Simulation summary

Compound, Symmetry, Method, Magnetic moment per atom [μB per atom]
KReF₆, R-3m, r²SCAN, 0.25